Formula & Symmetry & Case & Functional & Remark & Result \\
\hline
HfO$_2$ & Pca2$_1$ & Sr$_{\mathrm{Hf}}$–Sr$_{\mathrm{Hf}}$, charge -1, spin 1/2, about C1 symmetry, nucleus: Hf with 7 O at 2.04 to 2.22 Å, 2.1 Å from the atom with the most spin & HSE06 & the electron may be partly the host's own & site spin magnetisation (Voronoi-cell integration) -0.012 electrons; spin-up minus spin-down s occupation in the atom's PAW sphere -0.001 electrons; d contribution to the site's PAW-sphere spin magnetisation -0.012 electrons \\
Ge & - & Y$_{\mathrm{Ge}}$, at the measured lattice, charge 0, spin 1/2, about C3v symmetry, nucleus: Ge with 4 Ge at 2.46 to 2.52 Å, 2.52 Å from the atom with the most spin, mean of 3 alike & HSE06 & this charge is never the stable one; probably depends on the cell's size; sensitive to the k-mesh & site spin magnetisation (Voronoi-cell integration) 0.034 electrons; spin-up minus spin-down s occupation in the atom's PAW sphere 0.003 electrons; atomic p spin population ρ$_p$ (PAW sphere) 0.014 electrons; d contribution to the site's PAW-sphere spin magnetisation 0.001 electrons \\
zinc-blende InP & F-43m & Mg on In's site next to a vacancy of P, charge +1, spin 1/2, about C3v symmetry, nucleus: In with 4 P at 2.55 to 2.59 Å, 4.02 Å from the atom with the most spin, mean of 6 alike & HSE06 & this charge is never the stable one & site spin magnetisation (Voronoi-cell integration) 0.006 electrons; spin-up minus spin-down s occupation in the atom's PAW sphere 0.002 electrons; atomic p spin population ρ$_p$ (PAW sphere) 0.003 electrons; d contribution to the site's PAW-sphere spin magnetisation 0.001 electrons \\
4H-SiC & P63mc & Al on Si's site next to F on C's site, 4H polytype, charge +1, spin 1/2, on the hexagonal site of Si and the quasi-cubic site of C, about Cs symmetry, nucleus: F with 1 Si at 1.77 Å and 1 Al at 1.95 Å, part of the defect, 2.48 Å from the atom with the most spin & HSE06 & this charge is never the stable one & site spin magnetisation (Voronoi-cell integration) 0.123 electrons; spin-up minus spin-down s occupation in the atom's PAW sphere 0.016 electrons; atomic p spin population ρ$_p$ (PAW sphere) 0.022 electrons \\
ordered Hf$_{0.5}$Zr$_{0.5}$O$_2$ & Pc & H$_{\mathrm{i}}$–La$_{\mathrm{Zr}}$, polar orthorhombic phase, Hf and Zr in alternate (001) planes, charge +1, spin 1/2, about C1 symmetry, nucleus: Hf with 7 O at 2.02 to 2.34 Å, 2.08 Å from the atom with the most spin & PBEsol on HSE06 geometries & a lower, rearranged state exists & site spin magnetisation (Voronoi-cell integration) -0.007 electrons \\
Si & - & S$_{\mathrm{Si}}$–Pt$_{\mathrm{Si}}$, charge +1, spin 1/2, about C1 symmetry, nucleus: Pt with 3 Si at 2.33 to 2.35 Å and 1 S at 2.45 Å, part of the defect and with the most spin & PBEsol on HSE06 geometries & - & site spin magnetisation (Voronoi-cell integration) 0.156 electrons \\
hexagonal La$_2$O$_3$ & P-3m1 & Ge$_{\mathrm{La}}$–Ge$_{\mathrm{La}}$, charge +1, spin 1/2, about C1 symmetry, nucleus: La with 7 O at 2.34 to 2.76 Å, 3.44 Å from the atom with the most spin, mean of 2 alike & DD-PBE0 on HSE06 geometries & this charge is never the stable one & site spin magnetisation (Voronoi-cell integration) 0.003 electrons \\
alpha-Al$_2$O$_3$ & R-3c & Zr$_{\mathrm{Al}}$–Zr$_{\mathrm{Al}}$, charge +1, spin 1/2, about D3 symmetry, nucleus: Zr with 6 O at 2.02 to 2.16 Å, part of the defect and with the most spin, mean of 2 alike & DD-PBE0 on HSE06 geometries & - & site spin magnetisation (Voronoi-cell integration) 0.351 electrons \\
zircon-type HfSiO$_4$ & - & V$_{\mathrm{O}}$–Ti$_{\mathrm{Hf}}$, charge -2, spin 1, about Cs symmetry, nucleus: Hf with 7 O at 2.07 to 2.27 Å, 3.28 Å from the atom with the most spin & DD-PBE0 on HSE06 geometries & - & site spin magnetisation (Voronoi-cell integration) 0.066 electrons \\